{"compound": "aluminum antimonide (AlSb)", "system": "Fe_i, defect charge +1, spin magnetic moment 3 μ_B", "method": "GGA-PBEsol", "distance between Fe and its 3 nearest Al neighbours [Å]": 2.69, "4th shortest Fe–Al interatomic distance [Å]": 2.76, "distance between Fe and its 3 nearest Sb neighbours [Å]": 2.99, "interatomic distance r between Fe and its 4th–6th closest Sb atoms [Å]": 3.14}